DFT-HSE06 gives Ag3 Mg2 Ni1 in R$\bar{3}$m (remark: without LO-TO splitting) a highest zone-center phonon of 268 cm⁻¹.
DFT-PBEsol gives ReMo2Mn in F-43m (remark: not the ground state) an elastic Debye temperature of 374.1 K.
DFT-HSE06 predicts that ZnCdSSe in Cm has a formation energy of -0.83 eV per atom.
PET-OMAD-S (machine-learned potential) predicts that La1 Lu1 P1 S1 in R3m has a lowest optical phonon at the zone centre (negative if imaginary) of 93.13 cm⁻¹.
DFT-r2SCAN gives ordered Sn$_{0.125}$Ge$_{0.125}$Si$_{0.75}$ in Pmm2 a lowest optical phonon at the zone centre (negative if imaginary) of 77.28 cm⁻¹.
DFT-PBEsol predicts that Cu1 Mo1 Rh1 in Imm2 has a calculated band gap of 0.00 eV.
AM05 gives MgTiCuIn in P4mm a volume of 17.3 Å³ per atom.
DFT (LDA) predicts that Ge1 O4 Ti1 in P2/c has a volume of 9.5 Å³ per atom.
rVV10 gives Br2 I1 Sc1 in C2/m a volume of 33.2 Å³ per atom.
PET-OMat-S (machine-learned potential) gives Bi2 Sn1 Zn1 in I$\bar{4}$2d (remark: without LO-TO splitting) a highest zone-center phonon of 160 cm⁻¹.
DFT-PBEsol gives AgAu5Zn4 in C2/m a formation energy of -0.17 eV per atom.
DFT-HSE06 gives Cd1 Mg1 N2 Sr1 in I4mm (on the lattice of SrMgZnN2) a calculated smallest direct gap of 1.408 eV.
DFT (LDA) gives Ge1 S1 Se1 Sn1 in Cm a shear modulus (Hill average) of 23.28 GPa, a Young's modulus (Hill average) of 58.33 GPa, a Poisson's ratio (Hill average) of 0.253, a longitudinal speed of sound in a polycrystal of 3.544 km/s and a transverse speed of sound in a polycrystal of 2.038 km/s.
DFT-PBEsol predicts that Bi2Sb4O8Se in P-1 (on the lattice of Bi2Sb4O8S) has a lowest optical phonon at the zone centre (negative if imaginary) of 64.32 cm⁻¹.
DFT-HSE06 predicts that Sn5MgS4Te2 in P3m1 (on the lattice of Cd5MgS4Te2) has a calculated band gap of 0.00 eV.
DFT-HSE06 predicts that Ir2 Pt1 Ti3 in P4/mmm (-1.2% biaxial strain in the (001) plane) has a lowest optical phonon at the zone centre (negative if imaginary) of 63.22 cm⁻¹.